hexagonal Ge2Ni3Zr (P63/mmc)
functional: PBEsol
bulk modulus: 175 GPa

tetragonal CaMg6Y (P4/mmm), zinc at the magnesium position (site 1 of 2), 1 in 24
functional: WC
average DOS within approximately ±0.4 eV of the Fermi level: 0.752 states/eV per atom

orthorhombic Ni3SbSn2 (100) surface (Cmcm), 11.8 Å film
functional: LDA
work function φ: 4.7 eV

Mg2SeTe (R-3m)
functional: r2SCAN
atomic volume: 23 Å³ per atom

wurtz-stannite Cu2HgS4Si, tin at the mercury position, 1 in 4
functional: r2SCAN
substitutional energy: 0.2 eV

Nb5TiC6 (C2/m)
functional: r2SCAN
calculated band-gap energy: 0.0 eV

tetragonal AsIn7Sb6 (I-4m2), tin at the indium position (site 2 of 4), 1 in 14
functional: PBEsol
substitutional energy: 0.7 eV

tetragonal Au2PSr (I-4m2)
functional: SevenNet-0 (machine-learned potential)
modulus of rigidity (Hill average): 10.41 GPa
VRH Young's modulus: 29.69 GPa
elastic stiffness c11: 91.35 GPa
elastic stiffness c12: 58.60 GPa
elastic stiffness c13: 53.95 GPa
elastic stiffness c33: 82.43 GPa

monoclinic Hg2Mg2Se3Te (Pm)
functional: WC
MgHgTe2–MgHgSe2 mixing energy (Pmn21 endmembers as reference): 22.00 meV/atom

monoclinic AlLu2NbO7 (Cm), neutral niobium self-interstitial, 33-atom cell
functional: HSE06
calculated width of the largest electronic gap close to EF: 3.344 eV
calculated electronic gap between occupied and empty levels: 1.783 eV
net magnetic moment of the simulation cell (spin only): 1 μB
maximum spin magnetic moment on a single atom: 0.403 μB

trigonal CoGePt (11-20) surface (P3m1), 8.1 Å film
functional: HSE06
net magnetic moment μ: 0.6 μ_B/atom

tetragonal Ga2Ni5Pt (I4/mmm)
functional: PBEsol
average DOS within approximately ±0.4 eV of the Fermi level: 0.973 states/eV per atom
spin polarisation near the Fermi level: -26.80 %
maximum spin magnetic moment on a single atom: 0.336 μB